| Crystal | Space group | System | Method | Remark | Result |
|---|---|---|---|---|---|
| PbHgS₂ (lead mercury sulfide) | C2/m, #12 | - | HSE | doubtful: it includes the strain energy of another functional's geometry | E_f -0.26 eV per atom |
| ZrHfGeO₆ | I4mm, #107 | - | MACE-MPA-0 (machine-learned potential) | - | E_f -2.72 eV per atom |
| Lu₂MnIr₄As₃ (lutetium manganese iridium arsenide) | P-4m2, #115 | - | MGGAC | not the ground state | calculated band gap E_g 0.00 eV |
| ordered PbS₀.₅Se₀.₅ | R3m, #160 | - | LDA (VWN) | - | hole effective mass m_h* harmonically averaged over directions 0.421 m_0 |
| MoTaS₄ (molybdenum tantalum sulfide) | P-6m2, #187 | - | rev-vdW-DF2 | - | E_f -1.10 eV per atom |
| VAu5As | P4/mmm | - | GGA-PBEsol | not the ground state | elastic stiffness coefficient c44 38.31 GPa; ν (Hill average) 0.396; longitudinal wave velocity of the polycrystalline aggregate 3.412 km s⁻¹; transverse elastic wave velocity in the polycrystal 1.416 km s⁻¹; Debye temperature from elastic constants 182.2 K |
| SrNiSeO6 | P312 | - | r²SCAN | - | K_0 122 GPa |
| ordered Ga₀.₆₂₅Al₀.₃₇₅As | Cm, #8 | external pressure of 4 GPa | GFN1-xTB (tight binding) | - | mean atomic volume 21.8 Å³ per atom |
| W₃GaC₂ (tungsten gallium carbide) | P6₃/mmc, #194 | external pressure of 12 GPa | HSE | - | average DOS within approximately ±0.4 eV of the Fermi level 0.462 states/eV per atom |
| CeFe3B2 | P6/mmm | - | GGA-PBEsol | - | average DOS within approximately ±0.2 eV of the Fermi level 1.041 states/eV per atom; spin polarization around the Fermi energy -31.11 %; largest local magnetic moment (spin contribution) 0.228 μ_B |
| PbCdSn₄S₆ (lead cadmium tin sulfide) | P2/m, #10 | external pressure of 2 GPa | r²SCAN | - | calculated band gap E_g 0.00 eV |
| FePt2Ga | I4/mmm | +2% uniaxial strain along [001], other dimensions held | GGA-PBEsol | - | net magnetization 0.83 μB/atom |